PBEsol run on V7Pt [I4/mmm], (100)-oriented surface, 4.2 Å slab finished: surface energy = 2.85 J/m2
SevenNet-0+D3(BJ) (machine-learned potential) run on InAlAsSb [R3m], (11-20)-oriented surface, 8.6 Å slab finished: surface energy = 0.57 J/m2
LDA run on WNi2 [P6/mmm], (10-10)-oriented surface, 14.0 Å slab (remark: doubtful: it includes the strain energy of another functional's geometry) finished: surface energy = 3.24 J/m2
PET-OMat-S (machine-learned potential) run on CaNiIn4 [Cmcm], (110)-oriented surface, 4.2 Å slab finished: surface energy = 0.70 J/m2